r²SCAN gives an O vacancy in a stack of amorphous HfO2 and amorphous SiO2 between TiN(001) electrodes with 1.7 more O per nm² (6.5 Å from the electrode's outer plane at interface 1 (with the amorphous HfO2), in the amorphous HfO2, at a site bonded to 3 Hf, 8.6×10¹³ per cm²) (remark: one site in one model; not checked against measurements) an E_f at the electrode's EF (O₂ molecule reference) of 6.92 eV, an oxygen scavenging energy of this site, with the O ending as an interstitial in the electrode interior (negative = favorable) of 8.44 eV, an oxygen scavenging energy of this site, with the O filling an existing N vacancy of the electrode (negative = favorable) of 2.33 eV and an energy cost of taking O from this site to the nearer interface (negative = energy gain) of 2.23 eV.

rev-vdW-DF2 gives TiCp2 adsorbed on N/Ti-terminated TiN(100) (remark: this method missed its lab check) a formation energy (reference species: Ti(s), CH₄(g), H₂(g)) of 9.66 eV.

binary-encounter-Bethe (BEB) theory on Hartree-Fock orbitals with an ωB97M-V threshold gives gaseous CoO(OH)2 (name: dihydroxooxocobalt) (remark: not checked against measurements; its ionization threshold is unsure; Hartree-Fock's electronic state may differ from DFT's) a total electron-impact ionization cross section at 12 eV of 0.0342 Å², a total electron-impact ionization cross section at 15 eV of 0.283 Å², a total electron-impact ionization cross section at 20 eV of 1.45 Å², a total electron-impact ionization cross section at 30 eV of 3.59 Å², a total electron-impact ionization cross section at 50 eV of 5.88 Å² and a total electron-impact ionization cross section at 70 eV of 6.79 Å².

rev-vdW-DF2 gives As_Al in Al₃Ti(110) (Al termination, depth 5.4 Å) (remark: this method missed its lab check on pure metals) a formation energy of substitutional As at the Al site relative to AsH₃(g) − 3/2 H₂(g) and Al(s) of -1.08 eV.

r²SCAN predicts that an As–Ge defect pair (As_Si–Ge_Si) in silicon (charge state +1) (remark: such values missed their lab check; one k-point can split like atoms by about 0.3 eV; the frozen core may make Si's shifts 10 to 20% too large) has a Si 2p binding-energy shift from the defect-free crystal in the initial-state approximation (average of 3 atoms 3.0 Å from the defect center) of 0.38 eV, a Si 2p binding-energy shift from the defect-free crystal in the initial-state approximation (average of 3 atoms 3.1 Å from the defect center) of 0.80 eV, a Si 2p binding-energy shift from the defect-free crystal in the initial-state approximation (average of 2 atoms 4.0 Å from the defect center) of 0.32 eV, a Si 2p binding-energy shift from the defect-free crystal in the initial-state approximation (average of 3 atoms 4.8 Å from the defect center) of 0.23 eV and a Si 2p binding-energy shift from the defect-free crystal in the initial-state approximation (average of 3 atoms 4.9 Å from the defect center) of 0.30 eV.

r2SCAN-D4//ωB97X-D3(BJ) predicts that the gas-phase ion-pair formation e⁻ + V(O)Me2 → VMe2⁺ (rearranged) + O⁻ + e⁻ (remark: not checked against measurements) has a thermochemical threshold at 0 K of 12.07 eV.

r²SCAN gives a Zn atom (bonded to 3 O; to 4 O without the defect; 1.76 Å from the defect) at an O vacancy (charge 0; the missing O was bonded to 2 In, 1 Ga and 1 Zn; nearest metals Ga at 1.5 Å, Zn at 1.8 Å, In at 2.0 Å, In at 2.5 Å and Zn at 3.3 Å) in a-InGaZnO₄ model prepared by cooling at 3 K/ps (remark: not checked against measurements; a learned potential made the glass; with the core hole its sign may differ) an initial-state Zn 1s binding energy relative to the average for zinc in the defect-free film of 1.07 eV and an initial-state Zn 1s core-level binding energy shift relative to the same atom in the defect-free structure of 0.95 eV.

scalar-relativistic LDA predicts that a free pair of neutral calcium and manganese atoms (lowest electronic state found, head-on collision, vs. center-of-mass energy) (remark: not checked against measurements) has a classical turning point at 1 eV of 1.691 Å, a classical turning point at 3 eV of 1.552 Å, a classical turning point at 10 eV of 1.354 Å, a classical turning point at 30 eV of 1.147 Å, a classical turning point at 100 eV of 0.898 Å and a classical turning point at 300 eV of 0.691 Å.

rev-vdW-DF2 gives the decomposition of surface-bound CH₃CNC to surface-bound CH₂CNC and hydrogen adatom on Rh(111) (remark: this method missed its lab check) an activation energy from the adsorbed reactant of 0.57 eV.

ωB97M-V//ωB97X-D3(BJ) predicts that AlH₃(AsH₃) → AlH₃ + AsH₃ (gas phase) (remark: not checked against measurements) has a bond dissociation energy (BDE) at 0 K of 0.41 eV.

r2SCAN ΔSCF on r2SCAN+rVV10 geometries predicts that a Pt atom (bonded to 4 O) of gaseous bis(acetylacetonato)platinum (Pt(acac)2) (molecule in isolation) (remark: its lab check passed, but lacked some of these elements; its calibration, in a metal, may not carry over; less sure for a transition metal in a compound) has a Pt 4f7/2 ionization potential (IP, relative to vacuum, aligned to one experimental line) of 78.32 eV.

r²SCAN gives N in an interstitial position (Nᵢ) in 4H-silicon carbide (4H polytype, charge state +1, C1 symmetry, close to Cs) a N–C bond length at the defect of 1.323 Å and a net spin magnetic moment of 0 μ_B.

r2SCAN-D4//ωB97X-D3(BJ) gives the gas-phase dissociative ionization e⁻ + MoCpCl(CO)3 → MoCpCl(CO)2⁺ + CO + 2 e⁻ (remark: not checked against measurements) a thermochemical threshold at 0 K of 8.55 eV.

G0W0@r2SCAN + r2SCAN relaxation energies gives Si in an interstitial position (Siᵢ) in cubic yttrium oxide (remark: a lower state may be missing; the host's gap may be too narrow; not converged with the cell's size; not checked against measurements) an E(2+/0) - E_VBM of 4.55 eV.

optB88-vdW//rev-vdW-DF2 predicts that CF₃ adsorbed on the W(110) surface (remark: the same calculation in rev-vdW-DF2 missed its lab check; some starts fell apart, so it may be short-lived) has a formation energy w.r.t. HF(g) + CH₄(g) + H₂(g) of 1.75 eV.

CCSD(T)//ωB97X-D3(BJ) predicts that gaseous InH2(tBu) (name: (tert-butyl)dihydridoindium) (remark: not checked against measurements) has a vertical ionisation energy (VIE) of 8.61 eV, an ionization energy (adiabatic) of 7.66 eV, an EA_vert of 0.22 eV, an adiabatic electron affinity (EA_a) of 0.62 eV and a vertical electron detachment energy of the anion of 1.25 eV.

ωB97X-D3(BJ) predicts that gaseous GeCl4⁺ (doublet, cation of: germanium tetrachloride) has a min. Ge-Cl distance (centre to ligand) of 2.053 Å, a longest Ge–Cl distance from the central atom to a ligand of 2.183 Å, a min ∠Cl-Ge-Cl of 75 deg and a maximum Cl-Ge-Cl angle of 120 deg.

ωB97M-V//r2SCAN+rVV10 gives V(NEtMe)4 adsorbed on hydroxylated α-Al2O3(0001), with 15.3 bridging OH per nm² (undissociated, 0.73 molecules/nm²) (remark: not checked against measurements) an energy of adsorption, negative when adsorption is favorable of -1.07 eV.

HSE06 ΔSCF on r2SCAN+rVV10 geometries gives a Cl atom (in ClH7HfN3Si; bonded to Si; accepting an H bond from N) of the adsorbed product of the step Hf-N-H* + SiH2Cl2 → Hf-N-SiH2Cl* + HCl (earlier: HfCl4 binds at N-H and loses Cl as HCl, then NH3 replaces the grafted group's Cl with NH2, releasing HCl (three times)) on β-Si₃N₄(0001) termination carrying 6.0 NH₂ + 6.0 NH per nm² (coverage 0.67 × 10¹⁴ cm⁻²) (remark: its lab check passed, but had no case like this; the product may have lower forms) an EB(Cl 2p3/2) (adsorbate-free surface E_vac = 0, calibrated to one experimental line) of 200.91 eV.

TASK predicts that PdBi [P63/mmc] (remark: not checked against measurements) has a total Fermi surface area, summed over both spins of 29.2 Å⁻², a ⟨vF⟩ of 11.4 ×10⁵ m/s and a DOS at EF of 0.377 states/(eV atom).

harmonic transition-state theory on RPBE//rev-vdW-DF2 gives CCHCC(ads) → CHC(ads) + C2(ads) on Ir(211) a log10 of the forward rate coefficient in s⁻¹ at 200 °C of 4.3, a log10 of the forward rate coefficient in s⁻¹ at 300 °C of 6.0, a log10 of the forward rate coefficient in s⁻¹ at 400 °C of 7.1 and a 300 °C reverse rate constant per site at unit coverages, log10(k/s⁻¹) of -2.2.

rev-vdW-DF2 predicts that the decomposition of surface-bound CH₃NH to surface-bound CH₃N and hydrogen adatom on Ru(101̄5) (remark: this method missed its lab check) has an activation energy from the adsorbed reactant of 0.95 eV.

HSE gives an O vacancy near the interface of Al2O3 on Ge(001) (3.5 Å into the amorphous Al2O3 from interface 1, the upper (001) face of Ge against Al2O3, at a site bonded to 3 Al) (remark: one site in one model; one charge is only metastable; includes a wider rearrangement of the stack; not converged with the cell's size; a lower structure may be missing; this method missed its lab check; includes rebonding) a total mass-weighted displacement, +2/0 of 22.5 amu^½ Å.

LAK on r2SCAN geometries predicts that an In atom (neighbours O at 2.15, 2.21, 2.30 and 2.31 Å; nearest metal Zn at 3.13 Å; 2.02 Å from the defect) with the most spin in its sphere at an O vacancy (charge +1; the missing O was bonded to 2 In and 1 Zn; nearest metals In at 2.0 Å, Zn at 2.1 Å, In at 2.3 Å, In at 3.1 Å and Zn at 3.8 Å) in a-In-Zn-O (cation ratio In:Zn = 1:1) (remark: a learned potential made the glass; it may ionize in a larger cell; this form is never the stable one in HSE06) has a s-channel spin population in the atom's projector augmented-wave sphere of 0.173 electrons, a p-electron spin moment of the atom within its PAW sphere of 0.085 electrons and an on-site d spin population (PAW sphere) of -0.003 electrons.